Simulation summary

Within r²SCAN, a (101)-oriented surface of Fe₄NiPt₂ (I4/mmm) is found to have a work function of 4.35 eV. Within r²SCAN, a (311)-oriented surface of NiS (Fm3̄m) is found to have a work function of 5.54 eV. A (010)-oriented surface of BMnTc₂ (Cmcm) was studied in r²SCAN, where its work function equals 4.95 eV. A (011̄1)-oriented surface of Co₂Rh₃ (P3̄m1) was studied in r²SCAN, where its work function equals 4.89 eV. The (112) surface of Ni3Sn4 (C2/m) (no spin) was studied in r²SCAN, where its work function equals 4.43 eV. A (100)-oriented surface of Ba₂Sb (I4/mmm) was studied in r²SCAN+rVV10, where its work function equals 2.56 eV. A (101̄1)-oriented surface of La₂Pd₁₇ (R3̄m) was studied in r²SCAN, where its work function equals 4.23 eV. Within LDA, the (201) surface of Co3Ni4Pt (P4/mmm) is found to have a work function of 5.50 eV. A (114)-oriented surface of MgNi₃Pd₄ (P4/mmm) was studied in PBEsol, where its work function equals 4.88 eV. Within r²SCAN, a (103)-oriented surface of Si₄W₃ (I4/mmm) is found to have a work function of 4.98 eV. The (10-11) surface of nickeline (NiAs) (P63/mmc) (no spin) was studied in r²SCAN, where its work function equals 4.92 eV. A (101)-oriented surface of CoPd₂Si (Pnma) was studied in r²SCAN, where its work function equals 4.58 eV. Within r²SCAN, a (211)-oriented surface of Si₃TiW₄ (I4/mcm) is found to have a work function of 4.51 eV. Within r²SCAN, a (110)-oriented surface of CuRuZn₂ (Fm3̄m) is found to have a work function of 4.69 eV. Within r²SCAN+rVV10, a (110)-oriented surface of I₂K₂Rb (P4/nmm) is found to have a work function of 1.90 eV. Within r²SCAN, the (10-11) surface of Ta3B (R-3c) is found to have a work function of 3.65 eV. Within r²SCAN, the (511) surface of IrCuZn3 (Cmmm) is found to have a work function of 4.81 eV. The (110) surface of MnRu2Ga2Ge (P4mm) was studied in r²SCAN, where its work function equals 4.65 eV. A (110)-oriented surface of AuLi₈ (I4/mmm) was studied in r²SCAN, where its work function equals 3.17 eV. Within r²SCAN, the (10-12) surface of Mn5Ge3 (P63/mcm) is found to have a work function of 4.33 eV. Within r²SCAN+U, the (110) surface of KSrTiOsO6 (F-43m) is found to have a work function of 4.22 eV. Within r²SCAN, a (118)-oriented surface of B₆Be₁₃C₂Si₃ (P4̄m2) is found to have a work function of 4.75 eV. Within r²SCAN, a (111)-oriented surface of Co₂Mg₃Ru (Fd3̄m) is found to have a work function of 3.64 eV. Within r²SCAN, a (110)-oriented surface of CoGe₄Mn (I4/m) is found to have a work function of 4.81 eV.